First-principles data

[PBE0@PBE] CdHfMoO6 [P312, #149]: calculated electronic band gap = 4.56 eV
[HSE] CdO, sheet (remark: doubtful: the step to a band edge, which was taken from another method's bands, may not hold here): calculated electronic band gap = 1.08 eV
[GGA-PBE] YTiO3 [R-3c, #167]: calculated electronic band gap = 0.00 eV [observed: YTiO3 (perovskite, Pnma): band gap = 1.0 eV (Mott insulator)]
[GGA-PBEsol] KLiTa2O6 [C2]: calculated electronic band gap = 4.22 eV
[PBE+D4] AlPN2, two-dimensional (2D) nanosheet: calculated electronic band gap = 1.71 eV
[HSE06@PBE] PbSb2O6-type calcium metaantimonate: calculated electronic band gap = 4.64 eV [observed: band gap = 3.6 eV (layered structure)]
[r²SCAN] NbCr2MoN4 [Pmm2]: calculated electronic band gap = 0.00 eV
[revPBE] Ag3In3Bi2 [Pm, #6], biaxially strained by -1% in the (001) plane: calculated electronic band gap = 0.00 eV